crystal  space group  case  functional  distance from V to its farthest first-shell neighbor [Å]  ε_zz (z normal to the (010) plane) [%]
brannerite-type V2CdO6  C2/m, monoclinic  (010) in-plane biaxial strain of +2%  GGA-PBEsol  1.845  -1.224